Computed values

Crystal & Symmetry & Theory & Result \\
\hline
Ni$_{2}$Pd$_{9}$Bi & P4/mmm & r2SCAN & magnitude of the Ni spin magnetic moment with spin-orbit coupling 1.19 μB; net spin magnetisation including spin-orbit coupling 3.95 μB per formula unit \\
Co4Pt3 & I4/mmm & r2SCAN & magnitude of the Co spin magnetic moment with spin-orbit coupling 2.06 μB; magnitude of the Pt spin magnetic moment with spin-orbit coupling 0.28 μB; net spin magnetisation including spin-orbit coupling 8.58 μB per formula unit \\
Am2Pd3AuSi4 & P-4m2 & r2SCAN & magnitude of the Am spin magnetic moment with spin-orbit coupling 6.10 μB \\
UNiB4 & I4/mmm & r2SCAN & magnitude of the U spin magnetic moment with spin-orbit coupling 1.47 μB \\